With HSE06, we obtain for the C_O defect in α-quartz SiO2 (charge 0, spin 1, about C1 symmetry, nucleus: O with 2 Si at 1.61 Å, 3.3 Å from the atom with the most spin) a net p spin on the atom (in its PAW sphere) of 0.005 electrons.